First-principles data

| crystal | space group | system | theory | result |
|---|---|---|---|---|
| AuCd5 | P-62m, No. 189 | - | PBEsol | cell volume per atom 19 Å³ per atom |
| Hf2SnN | R-3m, No. 166 | - | PBEsol | E_f -1.1 eV atom⁻¹ |
| AuSn2In | I-4m2, No. 119 | - | r2SCAN | near-Fermi-level density of states (DOS, window half-width ≈ 0.2 eV) 0.382 states/eV per atom; mean Fermi speed 10.77 10⁵ m/s; isotropically averaged Drude plasma energy 7.778 eV; Drude ħω_p (ab-plane component) 7.303 eV; Drude plasma frequency for light polarized along c 8.651 eV; orientation-averaged ρλ product 10.77 10⁻¹⁶ Ω m² |
| Cu2HgSnS2Te2 | C2, No. 5 | - | PBEsol | cell volume per atom 25 Å³ per atom |
| BeHg3Te3S | R3m, No. 160 | - | SOGGA | reciprocal of the direction-averaged inverse hole effective mass 0.115 m_0; ω_max(Γ) of the simulation cell 537.6 1/cm; BeHg3Te4–BeHg3S4 mixing energy (P-43m endmembers as reference) 20.49 meV atom⁻¹ |
| RbGeH3 | P21/m, No. 11 | - | LDA | transverse elastic wave velocity in the polycrystal 1.617 km/s; Debye temperature from elastic wave velocities 210.8 K |
| Ir2CuAl4 | R-3m, No. 166 | +1.5% shear strain between [1-100] and [11-20] | HSE06 | near-Fermi-level density of states (DOS, window half-width ≈ 0.2 eV) 0.176 states/eV per atom; elastic strain energy 0.946 meV atom⁻¹; stress in shear 1.354 GPa |
| NbNiCuIn | F-43m, No. 216 | - | rSCAN | cell volume per atom 15 Å³ per atom |